Simulation summary

Task: estimate the r2SCAN meta-GGA result for Al₂GeRu₃ (Cmmm).
Answer: σ_abs/V for a small spherical nanoparticle in water at λ = 400–700 nm 14 μm²/μm³ and σ_abs/V for a small spherical nanoparticle in water at λ = 700–1350 nm 14 μm²/μm³

Q: What does r²SCAN+rVV10 give for CaLa₃N (Pm3̄m)?
A: The σ_abs/V for a small spherical nanoparticle in water at λ = 400–700 nm is 29 μm²/μm³ and the σ_abs/V for a small spherical nanoparticle in water at λ = 700–1350 nm is 7.1 μm²/μm³.

Task: estimate the r2SCAN meta-GGA result for La2Ir2Si (C2/c).
Answer: σ_abs/V for a small spherical nanoparticle in water at λ = 400–700 nm 12 μm²/μm³ and σ_abs/V for a small spherical nanoparticle in water at λ = 700–1350 nm 4.9 μm²/μm³

Task: estimate the r2SCAN meta-GGA result for HfInPd₂ (Fm3̄m).
Answer: σ_abs/V for a small spherical nanoparticle in water at λ = 400–700 nm 20 μm²/μm³ and σ_abs/V for a small spherical nanoparticle in water at λ = 700–1350 nm 6.2 μm²/μm³

Q: What does r2SCAN meta-GGA give for BCMo₂ (Cmcm)?
A: The σ_abs/V for a small spherical nanoparticle in water at λ = 400–700 nm is 9.7 μm²/μm³ and the σ_abs/V for a small spherical nanoparticle in water at λ = 700–1350 nm is 3.5 μm²/μm³.

Q: What does r2SCAN meta-GGA give for BaGeNi (Pnma)?
A: The σ_abs/V for a small spherical nanoparticle in water at λ = 400–700 nm is 23 μm²/μm³ and the σ_abs/V for a small spherical nanoparticle in water at λ = 700–1350 nm is 8.0 μm²/μm³.

Q: What does r2SCAN meta-GGA give for Ba₂Si₃Zn (Fmmm)?
A: The σ_abs/V for a small spherical nanoparticle in water at λ = 400–700 nm is 11 μm²/μm³ and the σ_abs/V for a small spherical nanoparticle in water at λ = 700–1350 nm is 8.9 μm²/μm³.

Q: What does r2SCAN meta-GGA give for AuSc₂Zn₃ (Fmmm)?
A: The σ_abs/V for a small spherical nanoparticle in water at λ = 400–700 nm is 23 μm²/μm³ and the σ_abs/V for a small spherical nanoparticle in water at λ = 700–1350 nm is 6.2 μm²/μm³.

Q: What does r2SCAN meta-GGA give for Mg8Zn (I4/mmm)?
A: The σ_abs/V for a small spherical nanoparticle in water at λ = 400–700 nm is 4.2 μm²/μm³ and the σ_abs/V for a small spherical nanoparticle in water at λ = 700–1350 nm is 1.1 μm²/μm³.

Q: What does r2SCAN meta-GGA give for Ta2RuAu (I4/mmm)?
A: The σ_abs/V for a small spherical nanoparticle in water at λ = 400–700 nm is 12 μm²/μm³ and the σ_abs/V for a small spherical nanoparticle in water at λ = 700–1350 nm is 4.6 μm²/μm³.

Q: What does r2SCAN meta-GGA give for Ru5Pt4 (I4/mmm)?
A: The σ_abs/V for a small spherical nanoparticle in water at λ = 400–700 nm is 6.8 μm²/μm³ and the σ_abs/V for a small spherical nanoparticle in water at λ = 700–1350 nm is 1.6 μm²/μm³.

Q: What does r2SCAN meta-GGA give for NiCu (R-3m)?
A: The σ_abs/V for a small spherical nanoparticle in water at λ = 400–700 nm is 17 μm²/μm³ and the σ_abs/V for a small spherical nanoparticle in water at λ = 700–1350 nm is 3.3 μm²/μm³.